Calculated properties

Task: estimate the transition-state theory on r2SCAN+rVV10 result for the reaction [C2H3O2]* + Hf(NO3)4 → NO3* + [C2H3O2]Hf(NO3)3* at a full inhibitor layer of acetic acid (bound by AcOH + OH* → C2H3O2* + H2O; 6.7 per nm²), less one molecule per cell, on a-HfO₂ with an OH site density of 6.7 sites/nm² (1.19 nm² surface unit cell, gas-phase pressure of 10 Pa) (remark: not checked against measurements; from a constrained structure, not a true saddle; one patch of a glass that a learned potential made; the product can fall back, so it assumes a further step that takes 1 s; with estimated vibrations).
Answer: log10 of the net rate per site in s⁻¹, ignoring competing reactions (150 °C) -10.5, log10 of the net rate per site in s⁻¹, ignoring competing reactions (250 °C) -9.9 and log10 of the net rate per site in s⁻¹, ignoring competing reactions (350 °C) -10.9

Q: What does transition-state theory on r2SCAN+rVV10 give for the reaction MoO2Cl2 → MoO2Cl2* (between the inhibitors) at a full inhibitor layer of 2,2,6,6-tetramethyl-3,5-heptanedione (enol) (bound by Hthd → C11H19O2* + ½ H2; 1.7 per nm²) on clean (100)-oriented TiN surface (1.78 nm² surface unit cell, gas-phase pressure of 10 Pa) (remark: not checked against measurements; from a constrained structure, not a true saddle; its electronic state is in doubt; the adsorbed precursor is ionized, so this holds only at about one per cell; the top may be a constrained point on the way into the layer; with estimated vibrations)?
A: The log10 of the net rate per site in s⁻¹, ignoring competing reactions (250 °C) is 4.2, the log10 of the net rate per site in s⁻¹, ignoring competing reactions (400 °C) is 4.2 and the log10 of the net rate per site in s⁻¹, ignoring competing reactions (550 °C) is 4.1.

Q: What does transition-state theory on ωB97M-V//r2SCAN+rVV10 give for the reaction Co(CO)2* + H2 → Co(CO)(H2)* + CO on amorphous SiO2 with 4.1 OH per nm², carrying the product of O-H* + CoCp(CO)2 → O-Co(CO)2* + CpH (1.45 nm² cell, gas at 10 Pa) (remark: not checked against measurements; a lower path may exist; no saddle was found; one patch of a glass that a learned potential made; the precursor's own reaction is doubtful; the slab has a lower form)?
A: The log10 of the net rate per site in s⁻¹, ignoring competing reactions (150 °C) is -5.1, the log10 of the net rate per site in s⁻¹, ignoring competing reactions (250 °C) is -3.1, the log10 of the net rate per site in s⁻¹, ignoring competing reactions (350 °C) is -1.8 and the log10 of the net rate per site in s⁻¹, ignoring competing reactions (450 °C) is -0.9.

Task: estimate the transition-state theory on r2SCAN+rVV10 result for the reaction Hf(OiPr)4 → C12H27HfO4* + H* (by C-H scission; Hf(OiPr)4 = tetraisopropoxohafnium) at a full inhibitor layer of aniline (bound by aniline → C6H6N* + ½ H2; 2.7 per nm²) on bare tungsten(110) (1.48 nm² surface unit cell, gas-phase pressure of 10 Pa) (remark: not checked against measurements; assumes that the H is carried off; with estimated vibrations).
Answer: log10 of the net rate per site in s⁻¹, ignoring competing reactions (150 °C) -4.5, log10 of the net rate per site in s⁻¹, ignoring competing reactions (250 °C) -4.8 and log10 of the net rate per site in s⁻¹, ignoring competing reactions (350 °C) -5.1

Task: estimate the transition-state theory on r2SCAN+rVV10 result for the reaction MoO2Cl2 → MoO2Cl2 (which only trades Cl with the surface, and is left with no bond to it) on c(2×2)-Cl phase on Cu(100), half a monolayer in the fourfold hollow sites (1.01 nm² surface unit cell, gas-phase pressure of 10 Pa) (remark: this method missed its lab check on sticking probabilities; a higher saddle may lie on the way; a product has no bond to the surface, and might desorb; the product can fall back, so it assumes a further step that takes 1 s; the saddle may be that of another motion).
Answer: log10 of the net rate per site in s⁻¹, ignoring competing reactions (150 °C) -8.3, log10 of the net rate per site in s⁻¹, ignoring competing reactions (250 °C) -9.1, log10 of the net rate per site in s⁻¹, ignoring competing reactions (350 °C) -9.6 and log10 of the net rate per site in s⁻¹, ignoring competing reactions (450 °C) -9.9